With HSEsol, we obtain for the point defect V_C^{×} in CMgY3 (space group Pm-3m) (40-atom cell) a density of states within about 0.4 eV of the Fermi energy of 0.764 states/eV per atom.
With MS-B86bl, we obtain for full-Heusler Co2MnSn a density of states within about 0.4 eV of the Fermi energy of 0.440 states/eV per atom, an electron spin polarization in an energy window around EF of 45.79 % and a largest atomic spin magnetic moment of 3.289 Bohr magnetons. Experiment gives Co2MnSn (Fm-3m) an ordered moment of 3.6 μB (L2_1, for Mn).
Calculations on MoTe4Ti (space group P-3m1) with r2SCAN+rVV10 yield a density of states within about 0.4 eV of the Fermi energy of 0.295 states/eV per atom.
Calculations on the point defect V_Y^{×} in AgLaYZn (space group P4mm) (32-atom cell) with DFT-HSE06 yield a density of states within about 0.4 eV of the Fermi energy of 0.702 states/eV per atom.
With DFT-PBEsol, we obtain for the point defect Pd_Pt in Hf2PtV3 (space group R-3m) (1 in 4) a density of states within about 0.4 eV of the Fermi energy of 0.898 states/eV per atom.
Calculations on the point defect O_i^{×} in ordered W0.625Mo0.375 (space group Pmm2) (32-atom cell) with HSEsol yield a density of states within about 0.4 eV of the Fermi energy of 0.397 states/eV per atom.
With r2SCAN+rVV10, we obtain for the point defect Cl_S (site 2 of 3) in Mo3ReS6Te2 (space group Pmm2) (16.7% Cl) a density of states within about 0.4 eV of the Fermi energy of 0.239 states/eV per atom.
With mBEEF, we obtain for Fe2Ge7Y3 (space group P2/m) a density of states within about 0.4 eV of the Fermi energy of 0.560 states/eV per atom.
With DFT-PBEsol, we obtain for BaNbO3 (space group P63/mmc) a density of states within about 0.4 eV of the Fermi energy of 0.216 states/eV per atom.
Calculations on the point defect Si_Al (site 1 of 3) in Ag4Al3 (space group I4mm) (1 in 15) with HSEsol (remark: doubtful) yield a density of states within about 0.4 eV of the Fermi energy of 0.283 states/eV per atom.
Calculations on the point defect Mn_Co in Co2HfSi2 (space group I4/mmm) (1 in 10) with DFT-HSE06 yield a density of states within about 0.4 eV of the Fermi energy of 0.291 states/eV per atom.
Calculations on a neutral Ti-on-Ta antisite in Hf2TiTaN (space group P4/mmm) (30-atom cell) with vdW-DF3-opt1 yield a density of states within about 0.4 eV of the Fermi energy of 0.808 states/eV per atom.
Calculations on La3YPt8 (space group Cm) with DFT-PBEsol yield a density of states within about 0.4 eV of the Fermi energy of 0.496 states/eV per atom.
Calculations on ScRu2Ge2 (space group I4/mmm) with SG4 yield a density of states within about 0.4 eV of the Fermi energy of 0.569 states/eV per atom.
With DFT-r2SCAN, we obtain for Pt substituting for Cu in PdCu2In (space group P4/mmm) (1 in 16) a density of states within about 0.4 eV of the Fermi energy of 0.344 states/eV per atom.
Calculations on Au3BaPt2 (space group P6/mmm) with DFT (LDA) (remark: doubtful) yield a density of states within about 0.4 eV of the Fermi energy of 0.392 states/eV per atom.